Compound & Symmetry & System & Method & Result \\
\hline
hexagonal vanadium diboride & - & at a temperature of 600 K & r2SCAN meta-GGA & frequency ω at which the normalized cumulative κ_L reaches 50% 159 cm⁻¹; frequency ω at which the normalized cumulative κ_L reaches 90% 549 cm⁻¹ \\
sulvanite Cu3NbTe4 & P-43m & - & r2SCAN+rVV10 & lattice vibrational free energy at 50 K 25 meV/atom; lattice vibrational free energy at 100 K 19 meV/atom; lattice vibrational free energy at 200 K -4 meV/atom; lattice vibrational free energy at 298 K -40 meV/atom; lattice vibrational free energy at 600 K -191 meV/atom; lattice vibrational free energy at 1000 K -451 meV/atom \\